At the MS2 level, ScPt5Sb (P4/mmm) (remark: doubtful: the average over energy may be far from the value at the Fermi level itself, and can even change the other way) shows a N(E) within ~0.4 eV of EF of 0.247 states/eV per atom.
At the MS1 level, a tin atom occupying an indium lattice site in InZr2C (R-3m) (1 out of 7) (remark: doubtful: it includes the strain energy of another functional's geometry) shows a substitution energy E_sub of -0.4 eV.